According to HSE06, K2Mo2O7 (potassium molybdenum oxide) (No. 2) (remark: of the electrons alone, at long wavelengths) has a refractive index of 1.70 and a Δn of 0.183.

At the HSE06+D3 level, ZnWO4 (P2/c) (remark: of the electrons alone, at long wavelengths) shows a refractive index of 2.12 and a Δn of 0.133. Experimentally, ZnWO4 (P2/c) has a refractive index of 2.19 (single crystal, at 633 nm).